First-principles data

At the r2SCAN meta-GGA level, Hg$_4$P$_2$Se$_3$ (P222$_1$) shows a volume per atom of 27 Å^3/atom.

At the HSE06 with spin-orbit coupling level, ThIn$_2$I$_6$ (P2$_1$/c) shows an energy gap E$_g$ from the HSE06 hybrid functional with spin–orbit interaction of 2.83 eV, a spin splitting at the top of the valence band with the HSE06 hybrid functional of 0.000 meV, a HSE06 k-linear spin-splitting coefficient at the VBM of 0.00 eV Å, a Rashba-like share of the spin pattern at the top of the valence band (HSE06 hybrid functional) of 0.00 %, a CB-edge spin splitting Δ$_c$ from HSE06 of 0.000 meV and a HSE06 k-linear spin-splitting coefficient at the CBM of 0.00 eV Å.

According to r2SCAN meta-GGA, ZrTeO$_5$ (C2/c) has a shear modulus μ of 109 GPa and a Young's modulus E of 277 GPa.

According to r2SCAN+rVV10, Hf$_2$CsTe$_3$Se (P2$_1$/m) has a ΔE$_f$ of -1.2 eV/atom.

At the r2SCAN meta-GGA level, PaHoO$_4$ (R-3m) shows a volume per atom of 13 Å^3/atom.

According to r2SCAN meta-GGA, Ni$_3$SbAs (P-6m2) has a ρ$_{calc}$ of 8.73 g/cc, a formation energy ΔE$_{cp}$ relative to the most competing phases of 79 meV per atom, an energy of cohesion of 4.05 eV/atom and a N(E$_F$) of 0.54 per eV per atom.

According to r2SCAN meta-GGA, C15 NbCo2 (Fd-3m) has a ρ$_{calc}$ of 8.99 g/cc, a formation energy ΔE$_{cp}$ relative to the most competing phases of 17 meV per atom, an energy of cohesion of 5.34 eV/atom and a N(E$_F$) of 0.68 per eV per atom.

According to r2SCAN meta-GGA, GaBeHgCuTe$_4$ (I-4) has a volume per atom of 28 Å^3/atom.